Task: estimate the r2SCAN+rVV10 result for monoclinic PbAu2O4 (#11) (no spin).
Answer: heat of formation -0.49 eV per atom

Q: What does DFT (r2SCAN) give for CaSi2B2O8 (P-1)?
A: The heat of formation is -2.83 eV per atom.

Q: What does DFT (r2SCAN) give for triclinic Cu2RuO5 (#2)?
A: The heat of formation is -0.81 eV per atom.

Q: What does DFT (r2SCAN) give for the (100) facet of monoclinic Al2SiO5 (#12)?
A: The surface energy is 0.85 J m⁻².